DFT results

We ran DFT (r2SCAN) on Al₂Fe₃In (space group P4/mmm, No. 123) (remark: doubtful) and found that its bulk modulus is 128 GPa.